La2CoGe in R3m / HSE06 / E_f -0.36 eV atom⁻¹
SrMg2SbBi in P3m1, no. 156 / r2SCAN / E_f -0.85 eV atom⁻¹
AlInTlAgF6 in F-43m, no. 216 / r2SCAN / E_f -2.55 eV atom⁻¹
GaCuAgIr in F-43m, no. 216 / r2SCAN / E_f -0.06 eV atom⁻¹
NiP2 in Pnnm, no. 58 / LDA / E_f -0.52 eV atom⁻¹; vs lab value: NiP2 (C2/c): formation enthalpy -40 kcal/mol (298 K)
CuAgLi in P3m1, no. 156 / rMS-RPBEl / E_f 0.02 eV atom⁻¹
Pd5PtGeSi2 in Amm2, no. 38 / r2SCAN / E_f -0.63 eV atom⁻¹
Ga3SbS3 in Cm, no. 8 / PBEsol / E_f -0.46 eV atom⁻¹
PtSrAs in P6_3/mmc, no. 194 / PBEsol / E_f -1.00 eV atom⁻¹
Mg4Au in I4/mmm, no. 139 / optB88-vdW / E_f -0.27 eV atom⁻¹
Ga2MgSe2Te2 in P1, no. 1 / r2SCAN / E_f -0.76 eV atom⁻¹
PbCdS2 in R-3m / r2SCAN / E_f -0.70 eV atom⁻¹